Calculated properties

Crystal  Case  Theory  Remark  Result
clean TiN(100)  reaction [CH3O3S]* + Mo(CO)6 → [CH3O3S]Mo(CO)5* + CO at a full inhibitor layer of methanesulfonic acid (bound by MeSO3H → CH3SO3* + ½ H2; 5.6 per nm²), less one molecule per cell,, surface cell area 1.78 nm²  rev-vdW-DF2//r²SCAN+rVV10  not checked against measurements  transition-state energy (relative to the separated reactants) 0.77 eV; activation barrier (from the adsorbed state) 1.44 eV; reaction energy (from the separated reactants to the adsorbed products) -0.07 eV; reaction energy (from the separated reactants to the separated products) 0.74 eV
amorphous HfO2 with 6.7 OH per nm²  reaction [C3H7O]* + HfCl4 → Cl* + [C3H7O]HfCl3 at a full inhibitor layer of isopropanol (bound by iPrOH + OH* → C3H7O* + H2O; 5.0 per nm²), 1.19 nm² cell  rev-vdW-DF2//r²SCAN+rVV10  not checked against measurements; one patch of a glass that a learned potential made; other bonds change too; the top may be a constrained point on the way into the layer  transition-state energy (relative to the separated reactants) 0.67 eV
dehydrated surface of amorphous SiO2 bearing strained, exposed Si centers and 1.4 free OH groups per square nanometer  reaction [C6H5N]H* + Ru(EtCp)2 → [C6H5N]Ru(EtCp)* + EtCpH (Ru(EtCp)2 = bis(ethylcyclopentadienyl)ruthenium) at a full inhibitor layer of aniline (bound by aniline → C6H6N* + H*; 1.4 per nm²), less one molecule per cell,, surface cell area 1.45 nm²  rev-vdW-DF2//r²SCAN+rVV10  not checked against measurements; one patch of a glass that a learned potential made; the slab has a lower form  transition-state energy (relative to the separated reactants) 1.82 eV; reaction energy (from the separated reactants to the adsorbed products) 0.77 eV; reaction energy (from the separated reactants to the separated products) 1.97 eV
Cu(111) (clean surface)  reaction Ru(EtCp)2 → Ru(EtCp)* + EtCp* (Ru(EtCp)2 = bis(ethylcyclopentadienyl)ruthenium) at a full inhibitor layer of 1,2-ethanedithiol (bound by ethanedithiol → C2H5S2* + ½ H2; 6.1 per nm²), less one molecule per cell,, surface cell area 1.48 nm²  optB88-vdW//r²SCAN+rVV10  not checked against measurements; a surface atom is drawn up, over an unknown barrier; from a constrained structure, not a true saddle; the reference layer relaxed to a lower form  transition-state energy (relative to the separated reactants) 2.35 eV; activation barrier (from the adsorbed state) 3.40 eV
W(110) (clean surface)  reaction Ru(acac)3 → C15H20O6Ru* + H* (by C-H scission; Ru(acac)3 = tris(acetylacetonato)ruthenium), surface cell area 1.48 nm²  rev-vdW-DF2//r²SCAN+rVV10  r2SCAN+rVV10 missed its lab check on barriers; a lower path may exist; crowded by its periodic images  transition-state energy (relative to the separated reactants) -5.08 eV
bare Ru(0001)  reaction C4H7O2* + H2O → nPrCOOH + OH* at a full inhibitor layer of butanoic acid (bound by nPrCOOH → C4H7O2* + ½ H2; 6.3 per nm²), 1.57 nm² cell  optB88-vdW//r²SCAN+rVV10  r2SCAN+rVV10 missed its lab check on layers' densities and losses; the saddle may be that of another motion  transition-state energy (relative to the separated reactants) 0.33 eV